Calculated properties

compound, symmetry, theory, result
α-BaV2(P2O7)2, -, r²SCAN+U, stiffness matrix element C44 30.1 GPa; stiffness matrix element C55 46.8 GPa; stiffness matrix element C66 53.8 GPa; stiffness matrix element C15 3.8 GPa; stiffness matrix element C25 17.7 GPa; stiffness matrix element C35 12.3 GPa
Zr4CN, "I41md, no. 109", DFT-r2SCAN, stiffness matrix element C11 320 GPa; stiffness matrix element C12 89.8 GPa; stiffness matrix element C13 97.1 GPa; stiffness matrix element C33 337 GPa; stiffness matrix element C44 108 GPa; stiffness matrix element C66 50.5 GPa
Mn2ZrF8·6H2O, "C2/c, no. 15", r²SCAN+U+rVV10, stiffness matrix element C44 15.2 GPa; stiffness matrix element C55 14.4 GPa; stiffness matrix element C66 14.6 GPa; stiffness matrix element C15 -2.0 GPa; stiffness matrix element C25 -3.1 GPa; stiffness matrix element C35 2.6 GPa
Sr4Ga3, P-3, DFT-r2SCAN, stiffness matrix element C15 2.0 GPa